DFT results

At the HSEsol level, NaGeP [R3m] shows a computed band gap of 1.08 eV.